- LaCo2Sn2 [C2/m]: DFT (r2SCAN) mean Bader charge on lanthanum atoms 1.53 e, mean Bader charge on cobalt atoms -0.37 e, mean Bader charge on tin atoms -0.39 e
- orthorhombic Cd₂NaCl₅ [#63]: r²SCAN+rVV10 mean Bader charge on sodium atoms 0.88 e, mean Bader charge on cadmium atoms 1.24 e, mean Bader charge on chlorine atoms -0.67 e